Simulation summary

| Compound | Space group | Case | Method | Remark | Result |
|---|---|---|---|---|---|
| adsorbate-free monoclinic HfO₂(-111) surface | - | ordered monolayer of the phosphonic acid C12H27O3P (R-PO(OH)2 → RPO3H* + H*, R = dodecyl, H* on a surface anion), 2.29 molecules per nm², 1 per cell | rev-vdW-DF2 | this kind of calculation missed its lab check; such changes were mostly too negative; protons moved, so the layer isn't quite the equation's product | change in work function on coating (the step in the vacuum level, with no band bending) -1.31 eV |
| strontium- and silicon-codoped wurtzite AlN, with 8.33% and 8.33% of cation sites occupied, respectively | - | stress-free, one quasi-random Al40Sr4Si4N48 cell | DFT (r2SCAN) | the same calculation in r2SCAN+rVV10 missed its lab check | optical permittivity perpendicular to c 4.44; optical permittivity along c 4.59 |
| Ru(0001) (clean surface) | - | surface Ru atom (bonded to 9 Ru, and to C of the adsorbate; 0.1 Å above the adsorbate-free surface's top heavy atom) beside reacted COS (split into CO (on Ru) and S (on Ru)), coverage 0.99 per nm² | r2SCAN ΔSCF on r2SCAN+rVV10 geometries | its lab check passed, but had no case like this; other products may be lower | core-level Ru 3d5/2 binding energy (from the Fermi level, calibrated to one measured line) 279.93 eV; core-level Ru 3d5/2 binding-energy shift (relative to the substrate's own line) -0.06 eV; initial-state part of the Ru 3d5/2 shift (relative to the substrate's own line) -0.23 eV; final-state (screening) part of the Ru 3d5/2 shift (relative to the substrate's own line) 0.17 eV |
| the gas-phase abstraction TaBr5 + H → TaBr4 + HBr | - | - | PW6B95-D3(BJ)//ωB97X-D3(BJ) | the same calculation in ωB97M-V missed its lab check on transition metals' reaction enthalpies; strong spin-orbit coupling is left out | reaction enthalpy at 298 K -86.8 kJ/mol |
| rhombohedral Pb₂ZrTiO₆ | R3m | vanadium-for-Zr substitution | DD-RSH-CAM | less sure for a partly filled d or f shell; this method missed its lab check | transition level above valence band (+1/0) 1.52 eV; transition level below conduction band (+1/0) 2.87 eV; transition level above valence band (0/-1) 2.09 eV; transition level below conduction band (0/-1) 2.30 eV |
| gas-phase reaction AuMe3(vtms) → AuMe3 + SiMe3(vinyl) | - | vtms: vinyltrimethylsilane | PBE0-D3(BJ) | this method missed its lab check | bond dissociation enthalpy at 298 K 88.6 kJ/mol; reaction entropy at 298 K and 1 bar 203 J/(mol K) |
| gaseous RhI(CO)2 | - | name: dicarbonyliodorhodium | binary-encounter-Bethe (BEB) theory on Hartree-Fock orbitals with an ωB97M-V threshold | not checked against measurements; Hartree-Fock's electronic state may differ from DFT's | total electron-impact ionization cross section at 70 eV 14.8 Å²; total electron-impact ionization cross section at 100 eV 14.5 Å²; total electron-impact ionization cross section at 200 eV 11.7 Å²; total electron-impact ionization cross section at 500 eV 7.06 Å²; total electron-impact ionization cross section at 1000 eV 4.33 Å² |
| unsaturated bond on a Ga atom bonded to three N atoms, close to the interface of SiO₂ on the polar faces of Al₀.₂₅Ga₀.₇₅N | - | 0.6 Å into the Al0.25Ga0.75N from interface 1, the metal face, (0001), of Al0.25Ga0.75N against SiO2, total charge 0, reaction: Ga• + HCl → Ga-Cl + H | r2SCAN+rVV10 | one path at one site in one model; the released atom ends up bonded, not free; an end point may not be fully relaxed; may include a change elsewhere in the stack; the path dips below its start; not checked against measurements | energy of the initial state relative to the neutral dangling bond alone and HCl in the gas 0.00 eV |
| amorphous HfSiO₄ network | - | reaction Si-O + H2 → Si-H + H-O of one molecule with one Si-O bond, at one 1.62 Å bond picked for a low transition state, with the attacked Si bonded to 4 O, and the leaving O to 1 Si and 2 Hf at angles of 98° and 155° to the bond | r2SCAN+rVV10 | a learned potential made the glass; other bonds change too; the attacked bond doesn't fully break | zero-point correction to the transition-state energy (relative to the free gas and the empty glass) 0.12 eV; zero-point correction to the reaction energy (from the free gas and the empty glass) 0.28 eV |
| a free-standing (100) film of 6 cation layers cut from rutile (P42/mnm) SnO2 | - | 2×1 cell, with 2 NH3 taken up on each face per 30 Å² cell | one-shot HSE06 on r2SCAN+rVV10 orbitals and geometries | not checked against measurements; sensitive to the arrangement of H | change in ionisation energy from the bare film (from the bulk band edge, mean of both faces) -3.51 eV |
| single adatom of Mo on W(110) with one quarter of its top-layer sites taken by Al | - | - | transition-state theory on r2SCAN+rVV10 | not checked against measurements; the added element's arrangement is assumed | rate per path of hopping in the easiest direction (25 °C) 1.4e-13 s⁻¹; rate per path of hopping in the easiest direction (100 °C) 1.8e-08 s⁻¹; rate per path of hopping in the easiest direction (250 °C) 0.012 s⁻¹; rate per path of hopping in the easiest direction (400 °C) 21 s⁻¹ |
| single interstitial Co atom in a-Si₃N₄ | - | charge +1, Fermi level at mid-gap, mean over cells' lowest sites | PBEsol on r2SCAN geometries | not checked against measurements; a learned potential made the glass; the guest binds to a flaw of the glass in some cells | solution energy (against bulk Co) 1.99 eV; solution energy (against a free Co atom) -3.83 eV |
| amorphous indium gallium oxide with an atomic In:Ga ratio of 2:1 | - | In atom (bonded to 4 O at 2.04 to 2.07 Å), defect-free, quenched sample 1 | LAK on r2SCAN geometries | such values missed their lab check, which had only other elements; a learned potential made the glass; the sign means little, as η is near 1 | quadrupole coupling C_Q of ¹¹⁵In 104 MHz |
| low-density non-crystalline InGaZnO₄ (mass density 5.24 g/cm³) | - | In atom (bonded to 5 O; 3.64 Å from the defect) at an O vacancy holding two H (charge +2; as one H on metal and a hydroxyl; the missing O was bonded to 1 In, 1 Ga and 1 Zn; nearest metals Ga at 1.6 Å, Zn at 2.0 Å, Zn at 3.0 Å, In at 3.0 Å and In at 3.6 Å) | DFT (r2SCAN) | not checked against measurements; a learned potential made the glass; without the cell's charged background, about 0.2 eV higher per unit of positive charge; with the core hole its sign may differ | initial-state In 1s binding-energy shift (relative to its element's mean in the defect-free film) 0.11 eV; initial-state In 1s binding-energy shift (relative to the same atom without the defect) 0.08 eV |
| zinc-blende InP | - | diffusion of P-site N via P vacancies, path: the lowest for long-range travel, charge +1 | hybrid DFT (HSE06) | a rival form or path lies close; the same calculation in r2SCAN missed its lab check | lowest principal value of the saddle's elastic dipole less the ground state's orientation average (positive if it expands the crystal) -2.7 eV; middle principal value of the saddle's elastic dipole less the ground state's orientation average (positive if it expands the crystal) 4.3 eV; highest principal value of the saddle's elastic dipole less the ground state's orientation average (positive if it expands the crystal) 12.8 eV |
| adatom of rhodium on the (210)-oriented surface of CsCl-type RhAl terminated by aluminum atoms | - | ideal cut, lowest-energy termination | RPBE + transition-state theory with r2SCAN vibrations | the same calculation in r2SCAN missed its lab check on pure metals' adatoms; a lower path may exist; uses lower magnetic states in which it wasn't relaxed | log10 of the defect's own diffusion coefficient in cm²/s at 300 °C (across [001]) -21.9; log10 of the surface mass-transport diffusivity δD in cm³/s at 100 °C (across [001], stoichiometric crystal) -46.0; log10 of the surface mass-transport diffusivity δD in cm³/s at 300 °C (across [001], stoichiometric crystal) -32.8; log10 of the surface mass-transport diffusivity δD in cm³/s at 400 °C (across [001], stoichiometric crystal) -29.1 |
| thermal ALD of NbSi2 on Si-terminated NbSi2(10-12) from NbH3Cp2, then Si2H6 | - | doses: 10 Pa for 2 s then 100 Pa for 10 s, with 5 s purges | a mean-field microkinetic model on optB88-vdW//rev-vdW-DF2 (worse than guessing on published processes) | this model missed its lab check; the model has no sink for the precursor's carbon, so any that stays limits growth; saturation is unsure, as dense layers rebuild the surface; no growth of NbSi2, with solid SiC favoured; that may be false, as this functional puts deposition too far uphill | net Nb growth per cycle (400 °C) 0.00 atoms/nm²; net Si growth per cycle (400 °C) 0.00 atoms/nm² |
| fluorine substituting for oxygen in amorphous indium gallium zinc oxide (In:Ga:Zn = 2:1:1) | - | at an O site originally bonded to Ga at 1.83 Å, Ga at 1.84 Å, Zn at 2.03 Å, Fermi level at the conduction band minimum, against ½F2 and ½O2 | DD-PBE0 | a learned potential made the glass; not checked against measurements; one site in one model; includes a lasting rearrangement of the glass | formation energy (charge -1) 0.45 eV |
| gaseous FeI3 | - | name: iron triiodide | PBE0-D3(BJ)//ωB97X-D3(BJ) | not checked against measurements; probably a little low, as the bonds to iodine come out too short | vertical electron affinity 3.82 eV; anion vertical detachment energy 4.15 eV |
| H-saturated Ge(100)-2×1 (two H per dimer, one on each Ge) | - | band of the twist of CH2 bonded to C and N (3 modes per cell) at the reacting site after the step Ge-H* + Hf(NEtMe)4 → Ge-Hf(NEtMe)3* + HNEtMe, 1.3 nm² cell | r2SCAN+rVV10 | the product may have lower forms | share of the named motion in the band 68 % |
| t-ZrO₂:Sc (P42/nmc) with 6.25% Sc on the cation sublattice and 1.56% charge-compensating V_O on the O sublattice | - | clamped to the polar phase's (001) plane at 0% biaxial strain, in its own lowest orientation, one quasi-random Zr30Sc2O63 cell | DFT-LDA | the same calculation in r2SCAN+rVV10 missed its lab check | mean static permittivity (at fixed strain) 43.0; static permittivity normal to the film (at fixed strain, with its fourfold axis in the film's plane) 53.4; lowest principal static permittivity (at fixed strain) 20.6; middle principal static permittivity (at fixed strain) 51.9; highest principal static permittivity (at fixed strain) 56.4 |
| SiH₂Cl₂/AlN(0001) with NH₂ and NH₃ on the top-layer Al atoms in a 3:1 ratio | - | coverage 1.00 per nm², intact | HSE06-D3//r2SCAN+rVV10 | not checked against measurements; the slab has an unscreened polarization field | adsorption energy (negative if bound) -0.42 eV |
| gas-phase ligand exchange between ZnCl₂ and AlI₃ to form ZnClI and AlClI₂ | - | - | collision theory for hard spheres 5 Å across | not checked against measurements; no saddle was found, and the real rate may be far lower | log10 of an upper bound on the rate constant in cm³ molecule⁻¹ s⁻¹ (100 °C, high-pressure limit) -9.7; log10 of an upper bound on the rate constant in cm³ molecule⁻¹ s⁻¹ (200 °C, high-pressure limit) -9.6; log10 of an upper bound on the rate constant in cm³ molecule⁻¹ s⁻¹ (300 °C, high-pressure limit) -9.6; log10 of an upper bound on the rate constant in cm³ molecule⁻¹ s⁻¹ (400 °C, high-pressure limit) -9.5 |
| fluorine substituting for oxygen in amorphous indium gallium zinc oxide (In:Ga:Zn = 2:3:1) | - | at an O site originally bonded to Ga at 1.87 Å, In at 2.12 Å, In at 2.14 Å, Fermi level at the conduction band minimum, against ½F2 and ½O2 | hybrid DFT (HSE06) | a learned potential made the glass; not checked against measurements; one site in one model; includes a lasting rearrangement of the glass | formation energy (charge -1) -0.58 eV |